Simulation summary

- gaseous MnEt(CO)4⁺, doublet, cation of: tetracarbonyl(ethyl)manganese: ωB97M-V//ωB97X-D3(BJ) electronic energy of the quartet relative to the doublet 0.65 eV
- gaseous CoH(cod)⁻, doublet, anion of: (1,5-cyclooctadiene)hydridocobalt: ωB97M-V//ωB97X-D3(BJ) (remark: spin-contaminated) electronic energy of the quartet relative to the doublet 0.26 eV
- gaseous Pd(OH)(Me-amd)⁺, doublet, cation of: (N,N'-dimethylacetamidinato)(hydroxo)palladium: r²SCAN-D4//ωB97X-D3(BJ) electronic energy of the quartet relative to the doublet 0.62 eV
- gaseous CoCp(chd)⁻, doublet, anion of: (1,3-cyclohexadiene)(cyclopentadienyl)cobalt: r²SCAN-D4//ωB97X-D3(BJ) electronic energy of the quartet relative to the doublet 0.62 eV
- gaseous Cr(CO)4(PF3)⁺, doublet, cation of: tetracarbonyl(trifluorophosphine)chromium: PBE0-D3(BJ)//ωB97X-D3(BJ) (remark: a ground state's spin is unsure) electronic energy of the quartet relative to the doublet 0.04 eV